1. *CH2CHC → *CHCHC + *H over Ir(100): r2SCAN+rVV10//rev-vdW-DF2 (remark: not checked against measurements) ΔE_rxn (species adsorbed separately) -0.26 eV
2. bare TiN(100), Ti atom (bonded to 4 Br, and to N of the surface) of intact adsorbed TiBr4, coverage 0.86 per nm²: r2SCAN ΔSCF on r2SCAN+rVV10 geometries (remark: its lab check passed, but had no case like this; less sure for a transition metal in a compound) XPS chemical shift of Ti 2p3/2 from the substrate component 0.00 eV, initial-state term of ΔE_B(Ti 2p3/2) relative to the substrate line 0.38 eV, Ti 2p3/2 final-state shift vs. the substrate line -0.38 eV
3. V_O + S near the interface of a-Al2O3 on a-InGaZnO4, 2.4 Å into the amorphous InGaZnO4 from interface 1: TASK (remark: one site in one model; a metastable level in HSE06; the glass itself may hold the carrier; the passivant doesn't stay bonded at the defect; includes a wider rearrangement of the stack; the same calculation in HSE06 missed its lab check) thermodynamic transition level ε(+5/+4) relative to the valence band maximum of amorphous InGaZnO4 0.77 eV
4. β-Si3N4, Ag_Si, charge 0, spin 3/2, about Cs symmetry, nucleus: Si with 4 N at 1.72 to 1.73 Å, 1.73 Å from the atom with the most spin, the higher in axial coupling's size of 2 such: PBEsol on HSE06 geometries spin density integrated over the atom's Voronoi cell 0.012 electrons
5. Ru (space group No. 194), C-N interstitial pair, 96-site supercell, 2.57 Å apart, sharing 3 host neighbours, C beside 6 Ru, N beside 6 Ru: PBEsol on rescaled r2SCAN geometries (remark: not checked against measurements) pair binding energy (positive when binding is favorable) -0.400 eV
6. amorphous oxide with a metal composition of In:Ga:Zn = 3:2:1, O atom (bonded to 2 In and 1 Ga; 2.75 Å from the defect) at an O vacancy (charge +2; the missing O was bonded to 1 In and 2 Ga; nearest metals Ga at 1.7 Å, In at 2.4 Å, Ga at 2.9 Å, Ga at 3.0 Å and In at 3.4 Å): r²SCAN (remark: not checked against measurements; a learned potential made the glass; includes a lasting rearrangement of the glass; without the cell's charged background, about 0.2 eV higher per unit of positive charge; with the core hole its sign may differ) initial-state contribution to the O 1s binding energy shift from the average over O atoms in the defect-free film 0.10 eV, initial-state ΔBE(O 1s) vs. the same atom without the defect 0.23 eV
7. gaseous MgHEt, name: ethylhydridomagnesium: binary-encounter-Bethe (BEB) theory on G0W0 levels//ωB97X-D3(BJ) (remark: not checked against measurements) total ionization cross section at an incident electron energy of 70 eV 10.1 Å², total ionization cross section at an incident electron energy of 100 eV 9.42 Å², total ionization cross section at an incident electron energy of 200 eV 7.05 Å², total ionization cross section at an incident electron energy of 500 eV 3.95 Å², total ionization cross section at an incident electron energy of 1000 eV 2.35 Å²
8. amorphous HfO2 on amorphous InGaZnO4, added O atom (bonded to 3 Hf at 2.03 to 2.28 Å; 5.7 Å into the amorphous HfO2 from the interface) at interstitial O (charge -2; 5.8 Å into the amorphous HfO2 from the interface) in a stack: r2SCAN ΔSCF on HSE06 geometries (remark: atoms' shifts narrowly missed their lab check; one small model of the interface; includes a wider rearrangement of the stack; atoms move off their sites) core-level shift (CLS) of O 1s from its mean binding energy inside the pristine (defect-free) amorphous HfO2 -0.47 eV
9. amorphous phase of GeSe, one H2O molecule, at one cell's bottleneck, centred 2.62 Å from the nearest atom of the undisturbed glass, closest contact H to Se 2.33 Å: PBE0-D3(BJ) on r2SCAN+rVV10 geometries (remark: not checked against measurements; a learned potential made the glass) permeation barrier (highest point on the lowest-barrier path through the glass, relative to the free gas) 0.06 eV, diffusion barrier (highest point on the lowest-barrier path through the glass, relative to the lowest-energy site) 0.68 eV
10. alpha-quartz SiO2 (space group No. 154), Hf_Si–Zr_Si complex, charge +1, spin 1/2, about C1 symmetry, nucleus: Si with 4 O at 1.59 to 1.63 Å, 3.53 Å from the atom with the most spin: PBEsol on HSE06 geometries spin density integrated over the atom's Voronoi cell 0.000 electrons
11. amorphous In-Ga-Zn oxide (In:Ga:Zn = 1:3:6), Zn atom (neighbours O at 1.99, 2.00 and 2.03 Å; H at 1.61 Å; nearest metal Zn at 2.89 Å; 1.61 Å from the defect) at an O vacancy holding one H (charge -1; as H on metal; the missing O was bonded to 2 Ga and 2 Zn; nearest metals Zn at 1.8 Å, Zn at 2.2 Å, Ga at 2.7 Å, Ga at 3.1 Å and Ga at 3.4 Å): LAK on r2SCAN geometries (remark: such values missed their lab check; a learned potential made the glass; it may ionize in a larger cell; metals trap two of the electrons, and in HSE06 such forms are almost never as stable as charge +1) C_Q (e²qQ/h) of ⁶⁷Zn 33.8 MHz, asymmetry η_Q of the quadrupole coupling tensor 0.45
12. bare α-Al2O3(0001), surface O atom (bonded to 5 Al; 2.2 Å below the adsorbate-free surface's top heavy atom; one of 2 alike) beside reacted SiCl2 (split into Si (on O) and 2 × Cl (on Al)), coverage 0.73 per nm²: r2SCAN ΔSCF on r2SCAN+rVV10 geometries (remark: its lab check passed, but had no case like this; other products may be lower) O 1s binding energy (referenced to the vacuum level of the adsorbate-free surface, calibrated to one measured line) 535.72 eV, XPS chemical shift of O 1s from the substrate component 0.38 eV, initial-state term of ΔE_B(O 1s) relative to the substrate line 0.42 eV, O 1s final-state shift vs. the substrate line -0.04 eV